Simulation summary

According to PBE0-D3(BJ)//ωB97X-D3(BJ), the gas-phase dissociative electron attachment e⁻ + GaMe3(py) → GaMe2(py)⁻ + CH3 (py: pyridine) (remark: not checked against measurements; a ground state's spin is unsure) has a thermochemical reaction threshold ΔE(0 K) of 2.46 eV.

At the ωB97M-V//ωB97X-D3(BJ) level, the gas-phase dissociative ionization e⁻ + MnCp(CO)2(PH3) → Mn(CO)2(PH3) + Cp⁺ + 2 e⁻ (remark: not checked against measurements; the double hybrid and the other functionals disagree) shows a thermochemical reaction threshold ΔE(0 K) of 12.76 eV.